First-principles data

According to hybrid DFT (HSE06), Pb$_{3}$CdZn$_{2}$O$_{6}$(OH)$_{6}$ (P2$_{1}$/c, no. 14) has a calculated band gap of 1.7 eV.

According to r2SCAN+U, Mg$_{11}$Ti$_{4}$O$_{16}$ (C2, no. 5) has a calculated band gap of 1.4 eV.